Computed values

Task: estimate the HSE result for SrAu2O4 (space group I41/a, tetragonal).
Answer: theoretical energy gap 3.23 eV